the gas-phase dissociative ionization e⁻ + Ti(NEt2)2 → Ti(NEt2) + NEt2⁺ (rearranged) + 2 e⁻ was studied in r²SCAN-D4//ωB97X-D3(BJ) (remark: not checked against measurements; a ground state's spin is unsure), where its thermochemical reaction threshold ΔE(0 K) equals 8.68 eV.

Within PBE0-D3(BJ)//ωB97X-D3(BJ), the gas-phase dissociative ionization e⁻ + BMe2(NEt2) → BMe2 + NEt2⁺ (rearranged) + 2 e⁻ (remark: not checked against measurements) is found to have a thermochemical reaction threshold ΔE(0 K) of 10.23 eV.

Within ωB97M-V//ωB97X-D3(BJ), the gas-phase dissociative ionization e⁻ + ClNO → NO + Cl⁺ + 2 e⁻ (remark: not checked against measurements) is found to have a thermochemical reaction threshold ΔE(0 K) of 14.53 eV.

the gas-phase EI fragmentation pathway AgCl(CO) + e⁻ → [AgCl]⁺ + CO + 2e⁻ was studied in B2GP-PLYP-D3(BJ)//ωB97X-D3(BJ) (remark: not checked against measurements), where its thermochemical reaction threshold ΔE(0 K) equals 11.03 eV.

the gas-phase dissociative ionization e⁻ + LaI2(OH) → LaI2 + OH⁺ + 2 e⁻ was studied in ωB97M-V//ωB97X-D3(BJ) (remark: not checked against measurements), where its thermochemical reaction threshold ΔE(0 K) equals 18.63 eV.

Within ωB97M-V//ωB97X-D3(BJ), the gas-phase ion-pair formation e⁻ + SnMe3(CH2SiMe3) → SnMe2(CH2SiMe3)⁺ + CH3⁻ + e⁻ (remark: not checked against measurements) is found to have a thermochemical reaction threshold ΔE(0 K) of 8.89 eV.

the gas-phase dissociative electron attachment e⁻ + CBrI2 → CBrI + I⁻ was studied in r²SCAN-D4//ωB97X-D3(BJ) (remark: not checked against measurements), where its thermochemical reaction threshold ΔE(0 K) equals -1.09 eV.

the gas-phase dissociative ionization e⁻ + PI2 → PI⁺ + I + 2 e⁻ was studied in ωB97M-V//ωB97X-D3(BJ) (remark: not checked against measurements), where its thermochemical reaction threshold ΔE(0 K) equals 10.54 eV.

the gas-phase EI fragmentation pathway RhH(PF₃)₃ + e⁻ → [RhH(PF₃)₂]⁺ + PF₃ + 2e⁻ was studied in r²SCAN-D4//ωB97X-D3(BJ) (remark: not checked against measurements), where its thermochemical reaction threshold ΔE(0 K) equals 9.87 eV.

the gas-phase dissociative ionization e⁻ + GeH2(OH) → GeH(OH) + H⁺ + 2 e⁻ was studied in ωB97M-V//ωB97X-D3(BJ) (remark: not checked against measurements), where its thermochemical reaction threshold ΔE(0 K) equals 15.18 eV.

Within B2GP-PLYP-D3(BJ)//ωB97X-D3(BJ), the gas-phase dissociative ionization e⁻ + GeMe3(acac) → GeMe3 + acac⁺ (rearranged) + 2 e⁻ (acac: acetylacetonato) (remark: not checked against measurements) is found to have a thermochemical reaction threshold ΔE(0 K) of 11.80 eV.

Within PBE0-D3(BJ)//ωB97X-D3(BJ), the gas-phase dissociative electron attachment e⁻ + nHexNH2 → CH3CH2CH2CH2CH2CHNH2 + H⁻ (parent molecule: hexylamine) (remark: not checked against measurements) is found to have a thermochemical reaction threshold ΔE(0 K) of 3.11 eV.

the gas-phase dissociative electron attachment e⁻ + Si(GeH3)F3 → Si(GeH3)F2 + F⁻ was studied in ωB97M-V//ωB97X-D3(BJ) (remark: not checked against measurements), where its thermochemical reaction threshold ΔE(0 K) equals 3.47 eV.

the OH⁺ + HfCl(OH) + 2e⁻ fragmentation channel of gas-phase HfCl(OH)₂ under electron impact was studied in PBE0-D3(BJ)//ωB97X-D3(BJ) (remark: not checked against measurements; the spin-orbit correction may lower a closed shell slightly too much), where its thermochemical reaction threshold ΔE(0 K) equals 18.58 eV.

Within ωB97M-V//ωB97X-D3(BJ), the gas-phase ion-pair formation e⁻ + TiCl3(NEtMe) → TiCl2(NEtMe)⁺ (rearranged) + Cl⁻ + e⁻ (remark: not checked against measurements) is found to have a thermochemical reaction threshold ΔE(0 K) of 7.91 eV.

Within B2GP-PLYP-D3(BJ)//ωB97X-D3(BJ), the gas-phase dissociative ionization e⁻ + InMe(O2CH) → InMe⁺ + O2CH + 2 e⁻ (remark: not checked against measurements) is found to have a thermochemical reaction threshold ΔE(0 K) of 10.42 eV.

the gas-phase dissociative electron attachment e⁻ + InH(OiPr) → InH⁻ + OiPr was studied in B2GP-PLYP-D3(BJ)//ωB97X-D3(BJ) (remark: not checked against measurements), where its thermochemical reaction threshold ΔE(0 K) equals 1.71 eV.

Within ωB97M-V//ωB97X-D3(BJ), the gas-phase ion-pair formation e⁻ + Ru(MeCp) → Ru⁺ + MeCp⁻ + e⁻ (remark: not checked against measurements; unsure, as CCSD(T) disagrees; an atom's spin-orbit lowering may be too small) is found to have a thermochemical reaction threshold ΔE(0 K) of 8.53 eV.

Within r²SCAN-D4//ωB97X-D3(BJ), the gas-phase dissociative ionization e⁻ + ZnMe(hfac) → Zn(hfac) + CH3⁺ + 2 e⁻ (hfac: hexafluoroacetylacetonato) (remark: not checked against measurements) is found to have a thermochemical reaction threshold ΔE(0 K) of 13.11 eV.

Within r²SCAN-D4//ωB97X-D3(BJ), Cl atom elimination from BCl₃(PH₃) upon gas-phase electron capture to leave the BCl₂(PH₃)⁻ anion (remark: not checked against measurements) is found to have a thermochemical reaction threshold ΔE(0 K) of 3.35 eV.

the gas-phase ion-pair formation e⁻ + SiH2(NEtMe) → SiH2⁻ + NEtMe⁺ (rearranged) + e⁻ was studied in ωB97M-V//ωB97X-D3(BJ) (remark: not checked against measurements), where its thermochemical reaction threshold ΔE(0 K) equals 7.03 eV.

Within CCSD(T)//ωB97X-D3(BJ), the gas-phase dissociative electron attachment e⁻ + Hdmae → CH2NMe2 + CH2OH⁻ (parent molecule: 2-dimethylaminoethanol) (remark: not checked against measurements) is found to have a thermochemical reaction threshold ΔE(0 K) of 3.61 eV.

the gas-phase electron-impact dissociative ionization LaOBr + e⁻ → Br⁺ + LaO + 2e⁻ was studied in PBE0-D3(BJ)//ωB97X-D3(BJ) (remark: not checked against measurements), where its thermochemical reaction threshold ΔE(0 K) equals 16.05 eV.

Within B2GP-PLYP-D3(BJ)//ωB97X-D3(BJ), the gas-phase dissociative electron attachment e⁻ + PGMEA → CH3OCH2C(CH3)OC(O)CH3⁻ (as loosely held pieces) + H (parent molecule: 1-methoxy-2-propyl acetate) (remark: not checked against measurements) is found to have a thermochemical reaction threshold ΔE(0 K) of 2.79 eV.